Q: What does HSE06-D3(BJ)//r2SCAN+rVV10 give for the reaction FC6H4NH2 → C6H5FN* + H* (by N-H scission, opening one of the surface's Si-O bonds) on amorphous SiO2 with 4.1 OH/nm² (1.45 nm² supercell) (remark: r2SCAN+rVV10 missed its lab check on barriers; one patch of a glass that a learned potential made; the slab has a lower form)?
A: The activation barrier from the adsorbed state is 1.93 eV and the transition-state level, with the zero of energy at the separated reactants is 0.72 eV.

Q: What does RPBE//r2SCAN+rVV10 give for the reaction BH3(g) → BH2* + H* (dissociative adsorption) at the two atoms of one dimer (bare Si and bare Si) on clean Si(001)-2×1 (2.36 nm² cell) (remark: r2SCAN+rVV10 missed its lab check on barriers)?
A: The activation energy from the adsorbed state is 0.08 eV, the ΔE‡ measured from the infinitely separated reactants is -1.56 eV and the E_a,rev is 0.05 eV.

Q: What does HSE06-D3(BJ)//r2SCAN+rVV10 with a CCSD(T) cluster correction give for the reaction Si2H6(g) → SiH3* + SiH3* (dissociative adsorption; SiH3 goes to the Ge atom and SiH3 to the Si atom) at two bonded surface atoms (bare Si and bare Ge) on otherwise H-covered Si(110) (1.25 nm² cell) (remark: r2SCAN+rVV10 missed its lab check on barriers)?
A: The activation energy from the adsorbed state is 0.69 eV, the ΔE‡ measured from the infinitely separated reactants is 0.22 eV, the E_a,rev is 2.64 eV and the overall reaction barrier, maximum energy rise from any state to a subsequent state is 0.69 eV.

Q: What does rev-vdW-DF2//r2SCAN+rVV10 give for the reaction C6H5S* + H* → PhSH at a full inhibitor layer of benzenethiol (bound by PhSH + NH2* → C6H5S* + NH3; 3.4 per nm²) on amorphous Si3N4 with 4.3 NH2 and 4.3 NH per nm² (1.16 nm² cell) (remark: r2SCAN+rVV10 missed its lab check on layers' densities and losses; from a constrained structure, not a true saddle; its edge-sharing tetrahedra may be unusually reactive; one patch of a glass that a learned potential made; the slab has a lower form)?
A: The activation energy is 2.68 eV.